BaNiO2 (Ima2, orthorhombic)
functional: r²SCAN+U
computed energy gap: 1.0 eV